r2SCAN+rVV10 run on isolated Ge adatom on Pt(111) (remark: the program warned about an electronic state) finished: nearest-neighbor Pt distance at the lowest-energy site = 2.43 Å, adatom z coordinate at its ground-state site, with the clean surface's topmost atom at z = 0 = 1.90 Å, QTAIM (Bader) charge at the minimum-energy site = 0.68 e, adatom local spin magnetic moment, magnitude, by Hirshfeld analysis at the energetically most favorable site = 0.00 Bohr magnetons, energy of the hcp hollow relative to the fcc hollow = 0.003 eV